amorphous In-Ga mixed oxide with a molar In-to-Ga ratio of 2:1, O atom (neighbours Ga at 1.91 Å (which has 4 O), In at 2.15 Å (4 O), In at 2.23 Å (6 O), In at 2.30 Å (5 O); 2.61 Å from the defect) at an O vacancy with one H 2.6 Å away (charge -1; as H on metal; the missing O was bonded to 3 In and 1 Ga; the metals nearest to the vacant site are In at 1.7 Å, Ga at 2.2 Å, In at 2.2 Å, Ga at 2.5 Å and Ga at 3.5 Å) by HSE06 on r2SCAN geometries (remark: such values missed their lab check; a learned potential made the glass; metals trap two of the electrons, and in HSE06 such forms are almost never as stable as charge +1; the sign means little, as η is near 1) -> quadrupole coupling C_Q of ¹⁷O 1.82 MHz, field-gradient asymmetry η 1
individual platinum atom adsorbed on the (110) surface of tantalum under an equibiaxial compressive strain of 3% by r2SCAN+rVV10 (remark: this method missed its lab check on metal adatoms) -> adsorption energy from the free atom (negative if bound) -7.587 eV
hafnium zirconium oxide (HfZrO₄) in Pc, #7, Hᵢ-C_{O} complex, O site, 2 Hf + 2 Zr neighbours at a mean 2.19 Å, net moment 1 μB at charge 0 and 0 μB at charge -1, metastable form at charge 0 by r2SCAN + one-dimensional multiphonon theory with HSE06 coupling (remark: one charge is never the lowest (negative U); the host also self-traps holes; other routes probably dominate; such values missed their lab check badly, and real capture can be far faster) -> direct multiphonon capture cross-section at 300 K (hole capture at charge -1) 1.5e-15 cm²
diamond cubic Si in Fd-3m, #227, Zn_{Si}-Pt_{Si} complex, charge -1, spin 1/2, about Cs symmetry, nucleus: Pt with 3 Si at 2.32 to 2.34 Å and 1 Zn at 2.54 Å, part of the defect and with the most spin by r2SCAN on HSE06 geometries (remark: sensitive to the k-mesh) -> net spin on the atom (in its Voronoi cell) 0.209 electrons
alpha-Al2O3 in R-3c, Pb on Al's site, in its lowest form at each charge by r2SCAN (remark: not checked against measurements) -> relaxation volume (charge -1, Fermi level at the valence band top) 19.4 Å³, relaxation volume (charge -1, Fermi level at the conduction band bottom) 11.5 Å³, slope of the formation energy with tensile biaxial strain in the (001) plane (charge -1, Fermi level at the valence band top) -699 meV/%, slope of the formation energy with tensile strain under uniaxial stress along [100] (charge -1, Fermi level at the valence band top) -246 meV/%
atomic S on the TiN(100) surface, 1.4 S/nm², most stable site by rev-vdW-DF2 -> largest displacement of a host atom 0.57 Å, strain energy of the host lattice 1.55 eV
glassy InGaZnO₄, O atom (bonded to 2 In, 1 Ga and 1 Zn; 2.59 Å from the defect) at an O vacancy (charge +2; the missing O was bonded to 2 Ga and 1 Zn; nearest metals Zn at 2.1 Å, Ga at 2.4 Å, Zn at 2.9 Å, Ga at 2.9 Å and In at 3.1 Å) by r2SCAN (remark: not checked against measurements; a learned potential made the glass; without the cell's charged background, about 0.2 eV higher per unit of positive charge; with the core hole its sign may differ) -> initial-state O 1s binding-energy shift (relative to its element's mean in the defect-free film) 0.57 eV, initial-state O 1s binding-energy shift (relative to the same atom without the defect) 0.19 eV
Mo diffusion in bulk Ru by PBEsol (remark: the same calculation in r2SCAN missed its lab check) -> energy of the substitutional Mo above the most stable state of Mo there 0.00 eV, energy of the pair of substitutional Mo and a vacancy on Ru sites above the most stable state of Mo there 3.04 eV